{"compound": "Pt2PdGe", "space_group": "No. 69", "system": "copper substitutional on platinum (13-fold site), substituted fraction x = 1/16", "method": "PBEsol", "substitution energy [eV]": 0.26}
{"compound": "AuSb2F12", "space_group": "No. 2", "system": "neutral fluorine vacancy defect (site 2 of 6), 30-atom cell, μ_i = μ_i(pure element)", "method": "r²SCAN", "remark": "doubtful: it includes the strain energy of another functional's geometry", "formation energy [eV]": 2.66}
{"compound": "Sr3CaAg8Al8", "space_group": "I4mm", "method": "BEEF-vdW", "density of states within about 0.4 eV of the Fermi level [states/eV per atom]": 0.522}
{"compound": "Cs2Cu2Cd2Se3S", "space_group": "No. 8", "method": "PET-OMAD-S (machine-learned potential)", "formation energy [eV/atom]": -0.67}
{"compound": "KAg3ZrSe4", "space_group": "P-43m", "method": "evGW0@PBEsol", "theoretical band gap [eV]": 2.12}
{"compound": "BaO", "space_group": "P42/mnm", "system": "Sr substituting for Ba, 1 in 16", "method": "DD-RSH-CAM", "theoretical widest gap near the Fermi level [eV]": 4.440, "theoretical gap between filled and empty levels [eV]": 4.440, "expt.": "undoped BaO (rocksalt, Fm-3m): band gap 4.0 eV"}
{"compound": "InSbS", "space_group": "No. 8", "method": "HSE06+D3", "theoretical smallest direct gap [eV]": 1.609, "hole mass (harmonic mean over directions) [m_e]": 0.520}
{"compound": "PtCuAg4", "space_group": "No. 12", "method": "EAM (force field)", "bulk modulus [GPa]": 138}